Simulation summary

When the In_Mo defect in MoTaN (space group No. 129) (1 in every 8 substituted) is calculated with HSE06, the DOS within ~0.4 eV of EF is 0.240 states/eV per atom.

When the neutral V_Se defect (site 1 of 2) in Cd5MgSe2Te4 (space group No. 156) (supercell size: 36 atoms) is calculated with r²SCAN, the mean outward NN displacement Δr around the defect is -0.357 angstrom and the largest displacement magnitude among host-lattice atoms is 1.037 angstrom.

We ran HSE06 on the (110) surface of HgZnS2 (space group Pmn21) (10.6 Å film) and found that its computed band-gap energy is 1.76 eV.

When Ti2FeSi2(100) (space group No. 127) (6.0-Å-thick slab) is calculated with PBEsol, the computed band-gap energy is 0.00 eV.

We ran LDA on the neutral V_Si defect (site 2 of 4) in Si7C3 (space group No. 119) (supercell size: 50 atoms) and found that its DOS within ~0.4 eV of EF is 0.084 states/eV per atom.

We ran PBEsol on MgY4Te5 (space group I4/m) and found that its E_form is -1.25 eV atom⁻¹.

When BiBa4I5 (space group No. 71) is calculated with WC, the computed maximum gap around the Fermi energy is 1.263 eV and the computed highest occupied to lowest unoccupied eigenvalue gap is 1.263 eV.

When a (110) film of YSi2 (about 8 Å thick, with Sc for the outermost Y) is calculated with r²SCAN, the DOS within ~0.2 eV of EF is 0.412 states/eV per atom.

We ran PBEsol on La2MgBaO5 (space group No. 71) and found that its computed maximum gap around the Fermi energy is 2.580 eV and its computed highest occupied to lowest unoccupied eigenvalue gap is 2.580 eV.

When the (11-20) surface of Pd2AgCuIn (space group R3m) (8.7 Å film) is calculated with r²SCAN (remark: doubtful: the cells may differ in a second way, such as a distortion that only some of them made, so their differences needn't come from the stated change), the vacuum work function is 4.29 eV.

We ran rev-vdW-DF2 on ZrLu2O5(001) (space group No. 63) (10.7-Å-thick slab) and found that its electron affinity χ is 1.63 eV.

When ZnCuNiY (space group No. 160) is calculated with PBEsol, the DOS within ~0.4 eV of EF is 0.565 states/eV per atom.

When Al6Co2Rh3Ru (space group No. 123) is calculated with r²SCAN, the unit cell dimension a is 2.944 angstrom and the unit-cell edge length c is 17.49 angstrom.

When the neutral As_Al defect in Al2InAs2Sb (space group No. 119) (supercell size: 54 atoms) is calculated with r²SCAN, the mean outward NN displacement Δr around the defect is 0.110 angstrom and the largest displacement magnitude among host-lattice atoms is 0.228 angstrom.

We ran r²SCAN on CuPt3Mn(001) (space group No. 63) (7.7-Å-thick slab) (remark: not the ground state) and found that its average nearest-neighbor distance is 2.631 angstrom, its extent of the slab's atomic coordinates along the surface normal is 6.009 angstrom and its shortest nearest-neighbor distance is 2.597 angstrom.

We ran r²SCAN on a neutral Ti vacancy (site 3 of 3) in Ti5Cu3 (space group P4/mmm) (32-atom cell) and found that its DOS within ~0.4 eV of EF is 1.041 states/eV per atom.

When the neutral Si_i defect in Y4SiSbTe2 (space group No. 10) (32-atom supercell, referenced to the pure elements) is calculated with r²SCAN, the energy of formation is 2.26 eV.

We ran vdW-DF-cx on the (100) surface of Zn2NBr (space group Pna21) (15.5 Å film) (remark: doubtful: it includes the strain energy of another functional's geometry) and found that its E_surf is 0.96 J m-2.

When Ti2Ru3Ni2Al3 (space group P4mm) is calculated with PBEsol, the bulk modulus B0 is 202 GPa.

We ran PBEsol on Hf substituting for Cd in zinc-blende CdS (space group F-43m) (1 in 16) (remark: doubtful: the moment doesn't fit the electron count, so bands are partly filled on this k-mesh) and found that its net μ_spin per cell is 0.637 μB and its largest single-site spin moment (m_max) is 0.233 μB.

We ran PET-OMAD-S (machine-learned potential) on Zn4CdS2Te3 (space group No. 160) and found that its lowest zone-centre optic mode frequency (negative when imaginary) is 27.26 cm⁻¹.

We ran r2SCAN+D3(BJ) on ZnZr2Mg2(101) (space group No. 139) (9.3-Å-thick slab) and found that its vacuum work function is 3.37 eV.

We ran r²SCAN on MoZrHf(100) (space group No. 107) (8.4-Å-thick slab) and found that its E_surf is 2.06 J m-2.

When TiCsO6I(11-20) (space group No. 149) (7.8-Å-thick slab) is calculated with HISS+SOC, the electron affinity χ is 4.58 eV.

We ran r2SCAN+rVV10 on Fe substituting for Mn in Mg5MnS6 (space group C2/m) (1 in 4) and found that its net μ_spin per cell is 19 μB and its largest single-site spin moment (m_max) is 4.499 μB.

When Mo5VGe2 (space group No. 115) is calculated with LDA, the DOS within ~0.4 eV of EF is 0.512 states/eV per atom.

When VZrHf2N4(11-20) (space group No. 160) (4.7-Å-thick slab) is calculated with HSE06, the DOS within ~0.2 eV of EF is 0.213 states/eV per atom.

When Al12Si(001) (space group No. 204) (11.4-Å-thick slab) is calculated with HISS, the vacuum work function is 4.08 eV.

When AlCd2AgS4(100) (space group No. 121) (8.6-Å-thick slab) is calculated with LDA, the electron affinity χ is 5.05 eV.

We ran HSE06 on the Nb_Mo defect (8-fold site) in Mo4Ta (space group No. 139) (1 in every 20 substituted) (remark: doubtful: the average over energy may be far from the value at the Fermi level itself, and can even change the other way) and found that its DOS within ~0.4 eV of EF is 0.338 states/eV per atom.

We ran AM05 on KBaSb (space group P63/mmc) (remark: doubtful) and found that its electron effective mass m* is 0.26 mₑ.

Experimentally, TaGe2 (P6222) has a density of 11.392 g/cm³ (CrSi2 type, X-ray density) and a = 4.95, c = 6.74 Å (hexagonal). We ran r²SCAN on TaGe2 (space group P6222) and found that its ρ is 11.26 g/cm^3, its average nearest-neighbor distance is 2.660 angstrom, its unit cell dimension a is 4.972 angstrom, its unit-cell edge length c is 6.743 angstrom and its average bond length from Ta to its 10 closest atoms is 2.792 angstrom.